ωB97M-V//ωB97X-D3(BJ) gives the gas-phase ligand exchange Ta(CH3)3Cl2 + GeH4 → TaH(CH3)3Cl + GeH3Cl (remark: not checked against measurements) a reaction enthalpy at 298 K of 113.5 kJ/mol, a Gibbs energy of reaction at 100 °C and 1 bar of 104.5 kJ/mol, a Gibbs energy of reaction at 200 °C and 1 bar of 101.0 kJ/mol, a Gibbs energy of reaction at 300 °C and 1 bar of 97.3 kJ/mol and a Gibbs energy of reaction at 400 °C and 1 bar of 93.4 kJ/mol.
ωB97M-V//ωB97X-D3(BJ) gives the gas-phase abstraction Rh(EtCp)(chd) + Br → Rh(cyclo[C(CH2CH2)CHCHCHCH])(chd) + HBr (chd: 1,3-cyclohexadiene) (remark: this method missed its lab check on transition metals' reaction enthalpies) a reaction enthalpy at 298 K of 63.6 kJ/mol, a Gibbs energy of reaction at 100 °C and 1 bar of 51.8 kJ/mol, a Gibbs energy of reaction at 200 °C and 1 bar of 48.2 kJ/mol, a Gibbs energy of reaction at 300 °C and 1 bar of 44.4 kJ/mol and a Gibbs energy of reaction at 400 °C and 1 bar of 40.5 kJ/mol.
PW6B95-D3(BJ)//ωB97X-D3(BJ) gives the gas-phase ligand exchange Pt(MeCp)(CH3)3 + GeH4 → PtH(MeCp)(CH3)2 + GeH3CH3 (remark: not checked against measurements) a reaction enthalpy at 298 K of -39.6 kJ/mol.
PW6B95-D3(BJ)//ωB97X-D3(BJ) predicts that the gas-phase reaction PtF6 + HBr → PtBrF5 + HF (remark: the same calculation in ωB97M-V missed its lab check on transition metals' reaction enthalpies; strong spin-orbit coupling is left out) has a reaction enthalpy at 298 K of -129.0 kJ/mol.
PBE0-D3(BJ)//ωB97X-D3(BJ) gives the gas-phase reaction SiCl(CH3)3 + CH3SH → SiCl(CH3)2(SCH3) + CH4 a reaction enthalpy at 298 K of -62.8 kJ/mol.
PBE0-D3(BJ)//ωB97X-D3(BJ) gives AlH(CH3)2(g) + (CH3)3CNH2(g) → AlH((CH3)3CNH)(CH3)(g) + CH4(g) a reaction enthalpy at 298 K of -96.1 kJ/mol.
PBE0-D3(BJ)//ωB97X-D3(BJ) gives the gas-phase reaction SiH2I2 + (CH3)3CNH2 → SiHI2NHC(CH3)3 + H2 a reaction enthalpy at 298 K of -58.3 kJ/mol.
PBE0-D3(BJ)//ωB97X-D3(BJ) gives the gas-phase protolysis Pt(CH3)3Cp + HBr → Pt(CH3)2CpBr + CH4 (remark: the same calculation in ωB97M-V missed its lab check on transition metals' reaction enthalpies) a reaction enthalpy at 298 K of -97.3 kJ/mol.
PBE0-D3(BJ)//ωB97X-D3(BJ) predicts that the gas-phase oxidative addition of CH4 to RhH(PF3)3 to form RhH2(CH3)(PF3)3 (remark: the same calculation in ωB97M-V missed its lab check on transition metals' reaction enthalpies) has a reaction enthalpy at 298 K of 44.2 kJ/mol.
CCSD(T)//ωB97X-D3(BJ) gives the gas-phase reaction SiBr4 + H2O2 → SiBr3OOH + HBr a reaction enthalpy at 298 K of -14.1 kJ/mol.
PBE0-D3(BJ)//ωB97X-D3(BJ) predicts that the gas-phase protolysis Sn(CH3)4 + CH3CH2OH → Sn(CH3CH2O)(CH3)3 + CH4 has a reaction enthalpy at 298 K of -50.6 kJ/mol.
PW6B95-D3(BJ)//ωB97X-D3(BJ) predicts that the ligand-exchange pathway from CuI + AlH(CH3)2 to CuH + Al(CH3)2I in the gas phase (remark: not checked against measurements) has a reaction enthalpy at 298 K of 4.6 kJ/mol.